Calculated properties

Calculations on YMg14Zr [Pm, monoclinic] with DFT-r2SCAN yield an Y 4d PDOS at E_F (states/eV/Y atom) of 1.11 and a Zr 4d PDOS at E_F (states/eV/Zr atom) of 1.03.
Calculations on Ca2Cu4Zn3Al [P-4m2, tetragonal] with DFT-r2SCAN yield a plasma energy ħω_p of 5.84 eV, a r.m.s. Fermi speed of 6.67 ×10⁵ m/s, a ρλ of 10.5 ×10⁻¹⁶ Ω m², a minimum unscreened plasma frequency of 4.83 eV, a Drude plasma energy (maximum over directions) of 6.29 eV and an electrical resistivity times electron mean free path (ρ·λ) for transport along the best axis of 8.95 ×10⁻¹⁶ Ω m².
Calculations on Cs2Pt [P6_3/mmc, hexagonal] with r2SCAN shifted to the HSE06 gap yield a calculated offset of the absorption onset above the band gap of 0.02 eV, a direct absorption edge (α = 10 μm⁻¹) of 2.62 eV, a direct optical absorption coefficient α at λ = 589 nm of 0.00 per μm and a limiting efficiency of a 0.5-micrometre-thick solar cell based on the direct absorption spectrum of 10.8 %.
With DFT-r2SCAN, we obtain for Ca2Cu4ZnGe3 [P-4m2, tetragonal] a zz component of the Ca electric-field-gradient tensor in its principal axis system of 1.07 ×10²¹ V/m², a calcium electric field gradient (EFG) asymmetry parameter of 0.40, a magnitude of C_Q(Ca) of 1.05 MHz, a position of the highest-frequency peak in the calcium NQR spectrum of 0.222 MHz, a zz component of the Zn electric-field-gradient tensor in its principal axis system of 0.44 ×10²¹ V/m² and a zinc electric field gradient (EFG) asymmetry parameter of 0.00.
With DFT-r2SCAN, we obtain for Y4InGa12 [Im-3m, cubic] a C11 of 90.3 GPa, a C12 of 64.3 GPa and a C44 of 33.7 GPa.
Calculations on LaMg4Co [Pmma] with DFT-r2SCAN yield a C44 of 29.6 GPa, a C55 of 36.8 GPa and a C66 of 42.7 GPa.
Calculations on AgNb2Se2S4 [C2/m, monoclinic] with r2SCAN+rVV10 yield a Re ε_r at 633 nm wavelength of 7.1 and an imaginary dielectric function ε_2(633 nm) of 10.
With DFT-r2SCAN, we obtain for Ni2RhCu [P4/mmm] an average QTAIM atomic volume of Ni of 10.8 Å^3, an average QTAIM atomic volume of Rh of 14.0 Å^3 and an average QTAIM atomic volume of Cu of 11.2 Å^3.